CoPtCu (P4/nmm) was studied in r²SCAN, where its E_f equals -0.09 eV per atom. Na3LiAg4F8 (C2/m) was studied in r²SCAN, where its E_f equals -2.06 eV per atom. TiTa5Nb2 (I4/mmm) was studied in r²SCAN, where its E_f equals 0.03 eV per atom. Li4CoGeO6 (C2) was studied in r²SCAN+U, where its E_f equals -1.95 eV per atom. Within r²SCAN, Tb3Ru2Ge3 (Cmcm) is found to have an E_f of -0.85 eV per atom. Within r²SCAN, RhZn3 (I4/mmm) is found to have an E_f of -0.36 eV per atom. Within r²SCAN, CaHfIr2 (P4/mmm) is found to have an E_f of -0.77 eV per atom. Within r²SCAN, NiGeTe (Pmn21) is found to have an E_f of -0.15 eV per atom. Within r²SCAN, Sc4Co2CuZn (R-3m) is found to have an E_f of -0.29 eV per atom. Sc2GeAs (Cmcm) was studied in r²SCAN, where its E_f equals -1.23 eV per atom. Within r²SCAN+rVV10, La10Ru2Br15 (P-1) is found to have an E_f of -1.81 eV per atom. BaCaAu2P2 (P-3m1) was studied in r²SCAN, where its E_f equals -1.03 eV per atom. MnV4S8 (P63/mmc) was studied in r²SCAN, where its E_f equals -1.11 eV per atom. Within r²SCAN, TaVRh6 (P4/mmm) is found to have an E_f of -0.52 eV per atom. Within r²SCAN, InRuF6 (R-3) is found to have an E_f of -2.30 eV per atom. Within r²SCAN, V2Ru3Si2 (R3m) is found to have an E_f of -0.59 eV per atom. Ni3GeAs (Pmmn) was studied in r²SCAN, where its E_f equals -0.23 eV per atom. Pb3(SeO3)2I2 (C2/c) was studied in r²SCAN, where its E_f equals -1.04 eV per atom. LiTlPb2I6 (R3) was studied in r²SCAN+rVV10, where its E_f equals -0.81 eV per atom. Within r²SCAN+rVV10, Rb5SiAs3 (Pnma) is found to have an E_f of -0.58 eV per atom. CaBiIn2O6 (R3) was studied in r²SCAN, where its E_f equals -1.88 eV per atom. K2BaPaTe4 (P2/m) was studied in r²SCAN+rVV10, where its E_f equals -1.46 eV per atom. Within r²SCAN+U, Ca2Fe(BO3)2 (P-1) is found to have an E_f of -2.81 eV per atom. Cr2WF8 (P-1) was studied in r²SCAN+U, where its E_f equals -2.63 eV per atom. Within r²SCAN, D03 FeCo3 is found to have an E_f of -0.08 eV per atom. Within r²SCAN, Rh2Pt3Cu3 (Immm) is found to have an E_f of -0.07 eV per atom. K2ZnMnCl6 (R-3) was studied in r²SCAN+U, where its E_f equals -1.79 eV per atom. Within r²SCAN+U, BaHgNiF6 (P-31c) is found to have an E_f of -2.67 eV per atom. La4Au3O4Cl (Amm2) was studied in r²SCAN, where its E_f equals -2.65 eV per atom. PtCrTiO6 (P42nm) was studied in r²SCAN, where its E_f equals -2.02 eV per atom. Within r²SCAN, YRuP (Pnma) is found to have an E_f of -1.13 eV per atom. CsLiPdF6 (P312) was studied in r²SCAN, where its E_f equals -2.30 eV per atom.